Crystal; Symmetry; Theory; Drude plasma frequency [eV]; v_F,rms [×10⁵ m/s]; ρλ [×10⁻¹⁶ Ω m²]; Smallest intraband plasma frequency [eV]; ħω_p (max) [eV]; Resistivity–mean free path product along the best axis [×10⁻¹⁶ Ω m²]
Zr3PdPt2Ga2Al; Amm2; DFT (r2SCAN); 3.07; 5.24; 27.7; 0.85; 5.16; 9.82